Computed values

Calculations on the reaction Mo(N(CH3)2)4* → Mo(N(CH3)2)3* + N(CH3)2* on Mo(321) with optB88-vdW//rev-vdW-DF2 (remark: the same calculation in rev-vdW-DF2 missed its lab check; no saddle, as the path falls straight to the products) yield an Ea along the proposed path (from the adsorbed reactant) of 0.10 eV and a highest energy on the proposed pathway, relative to the vapor-phase reactant of -4.16 eV.

With RPBE//rev-vdW-DF2, we obtain for the dissociation of Ru(TMM)(CO)3* into Ru(CO)3* and TMM* on Ru(10-15) (tmm: trimethylenemethane) (remark: an earlier saddle may be higher; it probably has a faster way to split; no saddle was found on the path) an Ea along the proposed path (from the adsorbed reactant) of 0.19 eV and a highest energy on the proposed pathway, relative to the vapor-phase reactant of -2.05 eV.

With optB88-vdW//rev-vdW-DF2, we obtain for the reaction AlH3(N(CH3)3)* → AlH2(N(CH3)3)* + H* on Ir(111) precovered with 11.6 Al per nm² (1.03 nm² cell) (remark: the same calculation in rev-vdW-DF2 missed its lab check on clean surfaces' barriers; the surface itself rearranges; an adsorbed state may be short-lived; the search may have missed a lower arrangement of the layer; no saddle, as the path falls straight to the products; the top lies below the separated reactants or products) an Ea along the proposed path (from the adsorbed reactant) of -0.03 eV.